Gd,Sc-codoped t-ZrO2 (P42/nmc) with 3.12% Gd and 3.12% Sc on the cation sublattice and 1.56% of O sites vacant for charge compensation, stress-free, one quasi-random Zr30GdScO63 cell / r2SCAN+rVV10 / effective coordination number of Gd 7.8 / mean bond length of Gd 2.346 Å / effective coordination number of Zr 6.7 / mean bond length of Zr 2.157 Å / effective coordination number of Sc 6.0 / mean bond length of Sc 2.140 Å
α-quartz SiO2 [P3221], Al on Si's site next to interstitial H, charge -1, spin 1/2, about C1 symmetry, nucleus: O with 1 Si at 1.57 Å and 1 Al at 1.73 Å, 2.24 Å from the atom with the most spin / HSE06 hybrid DFT (remark: this charge is never the stable one) / isotropic ¹⁷O hyperfine coupling a -44.8 MHz / axial ¹⁷O hyperfine coupling b (A∥ = a + 2b) -5.68 MHz / quadrupole coupling eQVzz/h of ¹⁷O -3.74 MHz / field-gradient asymmetry η 0.18 / net spin on the atom (in its Voronoi cell) 0.033 electrons / net s spin on the atom (in its PAW sphere) 0.005 electrons
Al(CH3)2* + WF6* → Al(CH3)2F* + WF5* on W(110) / harmonic transition-state theory on rev-vdW-DF2 (remark: this method missed its lab check on barriers; an adsorbed state has a lower form, perhaps behind a barrier; only an estimate, as no saddle converged) / log10 of the forward rate constant in s⁻¹ (200 °C, per site at unit coverages) 12.4 / log10 of the forward rate constant in s⁻¹ (300 °C, per site at unit coverages) 12.2 / log10 of the forward rate constant in s⁻¹ (400 °C, per site at unit coverages) 12.0
Pt2Sr [#227], r2SCAN structure / DFT (PBEsol) / mean Fermi velocity 4.88 ×10⁵ m/s
wurtzite-type Al0.83Sc0.17N with lutetium substituted on 2.08% of the cation sites, stress-free, one quasi-random Al39Sc8LuN48 cell / r2SCAN+rVV10 / effective coordination number of Al 4.0 / mean bond length of Al 1.901 Å / effective coordination number of Lu 4.0 / mean bond length of Lu 2.118 Å / effective coordination number of Sc 4.0 / mean bond length of Sc 2.063 Å
Si(100)-(2×1):H with one H per dimer atom versus amorphous SiO2 with 4.1 OH nm⁻², initial uptake of bis(cyclopentadienyl)dimethylhafnium with no inhibitor, precursor at 10 Pa / transition-state theory on optB88-vdW//r2SCAN+rVV10 (no better than guessing on published processes) (remark: r2SCAN+rVV10 missed its lab check on sticking probabilities; first steps on ideal surfaces, not a film's selectivity; one patch of a glass that a learned potential made; the slab has a lower form; this approach missed its lab check on selectivity) / log10 of the uptake rate on H-terminated Si over that on SiO2 (150 °C) -10.5 / log10 of the uptake rate on H-terminated Si over that on SiO2 (250 °C) -9.7 / log10 of the uptake rate on H-terminated Si over that on SiO2 (350 °C) -9.1
dissociation of CHFI into CHI and F in the gas phase / ωB97M-V//ωB97X-D3(BJ) (remark: not checked against measurements; a ground state's spin is unsure) / bond dissociation energy at 0 K 4.85 eV
MoBr4* + SiCl3* → MoBr3* + SiBrCl3* step on the (110) surface of Mo3Si with Si termination / harmonic transition-state theory on r2SCAN+rVV10//rev-vdW-DF2 (remark: the same calculation in rev-vdW-DF2 missed its lab check on barriers) / log10 of the forward rate constant in s⁻¹ (200 °C, per site at unit coverages) 3.7 / log10 of the forward rate constant in s⁻¹ (300 °C, per site at unit coverages) 5.3 / log10 of the forward rate constant in s⁻¹ (400 °C, per site at unit coverages) 6.4